DFT results

Formula, Symmetry, Case, Functional, Remark, ω_max(Γ) [1/cm]
Pb₃Te₄, R3̄m, -, rVV10, without LO-TO splitting, 107
HfZr₃Se₆Te₂, P3m1, under biaxial strain of +1.5% in the (0001) plane, r²SCAN+D3(BJ), without LO-TO splitting, 250
AuAgIn₃Sn, Pmm2, external pressure of 3 GPa, PBEsol, without LO-TO splitting, 165
CsAsSTe, R3m, -, GAM, without LO-TO splitting, 206
InBi (indium monobismuthide), P4/nmm, "+0.75% shear, axes [100] and [001]", r²SCAN, doubtful: it relaxed to a cell whose proportions differ from the given one's by over 8%; without LO-TO splitting, 137
BVO₄, I4₁/amd, -, PBEsol, without LO-TO splitting, 1017
Ga₂AlPSb₂, P3m1, under biaxial strain of -1% in the (101̄0) plane, PET-OMat-S (machine-learned potential), without LO-TO splitting, 338
Au₃AgZn₄, R3̄m, "+2.25% shear, axes [0001] and [112̄0]", PET-OMat-S (machine-learned potential), without LO-TO splitting, 151
Sr₂GeO₄ (strontium orthogermanate), P2₁/m, external pressure of 4 GPa, r²SCAN, without LO-TO splitting, 768
BeZn4SSe4, R3m, -, PET-OMat-S (machine-learned potential), without LO-TO splitting, 513
Sr2AuAs, R3m, -, PBEsol, without LO-TO splitting, 155
ordered In₀.₆Ga₀.₄N, I4̄m2, -, PBEsol, without LO-TO splitting, 629
VZn3Cu2, P4/mmm, -, PBEsol, without LO-TO splitting, 261
HfSiC₂, P6₃mc, -, r²SCAN, without LO-TO splitting, 860
MoRu₂Ni, P6̄m2, -, PBEsol, without LO-TO splitting, 249
CsNaSe, P4/nmm, constrained to the RbNaSe lattice, PBEsol, without LO-TO splitting, 204
Mg₂SnS₃O, Cm, -, PBEsol, without LO-TO splitting, 558
Nb₃Zn₂In, P4/mmm, constrained to the Hf₃Zn₂In lattice, r²SCAN, without LO-TO splitting, 204
AgAsCO, P2₁/m, -, rVV10, without LO-TO splitting, 1874
La4NiIn3, Pmm2, -, PET-OMat-S (machine-learned potential), without LO-TO splitting, 156
BeCu₂Br₄, I4̄2m, -, r²SCAN, without LO-TO splitting, 466
ScPdNi₄, F4̄3m, -3% uniaxial deformation along [110], PBEsol, without LO-TO splitting, 394
WPt5, P-62m, +3% uniaxial strain along [1-100], SevenNet-0 (machine-learned potential), without LO-TO splitting, 126
Y₂CoPdC, P4/mmm, -, PBEsol, without LO-TO splitting, 861
RuW₃CN₃, P6̄m2, -, PBEsol, without LO-TO splitting, 662
La₃AuS₆, P1̄, "(001) plane strained biaxially by -3.6%, remaining dimensions unchanged", PBEsol, without LO-TO splitting, 378
Ni5GeGa, P4/mmm, -, PET-OMat-S (machine-learned potential), without LO-TO splitting, 288
α-B, R-3m, -, PBEsol, without LO-TO splitting, 1180
ZnY2F8, C2/m, -, PBEsol, without LO-TO splitting, 573
CaHfN₂, P4/nmm, -, r²SCAN, without LO-TO splitting, 764
Co₃MoN₄, Pmn2₁, -, PET-OMat-S (machine-learned potential), without LO-TO splitting, 671
ordered Ge₀.₄Si₀.₆, R3m, -, GFN1-xTB (tight binding), without LO-TO splitting, 438